According to r²SCAN, As2BiS3Sc6 (C2/m) has a n(Sc 3d) per atom summed over filled states of 1.9, a Sc 3d-band center vs. EF (occupied states) of -3.18 eV, a n(Bi 6s) per atom summed over filled states of 1.6, a Bi 6s-band center vs. EF (occupied states) of -11.50 eV, a n(Bi 6p) per atom summed over filled states of 3.9 and a Bi 6p-band center vs. EF (occupied states) of -2.80 eV.

According to r2SCAN+rVV10, Y2P (R-3m) has a n(Y 4d) per atom summed over filled states of 2.0, an Y 4d-band center vs. EF (occupied states) of -1.88 eV, a n(P 3p) per atom summed over filled states of 3.9 and a P 3p-band center vs. EF (occupied states) of -3.17 eV.

At the r2SCAN+rVV10 level, BiGeTe3 (P21/m) shows an electronic density of states at the Fermi level N(EF) of 0.32 per eV per atom.

According to r2SCAN+rVV10, At2Ca2Te (P-3m1) has a VB1–VB2 splitting of 0.00 eV.

At the r²SCAN level, Ca3N6PuTb2 (C2/m) shows an n-type DOS effective mass of 2.2 m0, an effective density of states for electrons at room temperature of 8.4e+19 cm⁻³, an energy distance to the next-lowest conduction band with the same spin orientation of 0.19 eV, an energy separation to the opposite-spin conduction band minimum of 0.72 eV, a hole effective mass mp* of 1.1 m0 and a hole density-of-states effective mass of 1.1 m0.

At the r²SCAN level, Sr2CoRhIn4 (Amm2) shows a N_4d(EF) of Sr in states/(eV·Sr atom) of 0.35, a N_3d(EF) of Co in states/(eV·Co atom) of 0.64, a N_4d(EF) of Rh in states/(eV·Rh atom) of 0.47, a N_5s(EF) of In in states/(eV·In atom) of 0.052 and a N_5p(EF) of In in states/(eV·In atom) of 0.43.

According to r²SCAN, HfAu2Zn8 (Immm) has a plasma energy ħω_p of 4.24 eV, a Fermi velocity vF (rms) of 6.42 ×10⁵ m/s, a λ × ρ0 of 19.8 ×10⁻¹⁶ Ω m², a minimum plasma energy ħω_p of 3.25 eV, a maximum plasma frequency of 5.51 eV and a best-axis ρλ of 12.5 ×10⁻¹⁶ Ω m².

According to r2SCAN+rVV10, Na3Pa2ScTe6 (C2/m) has a formation enthalpy of -1.2 eV/atom.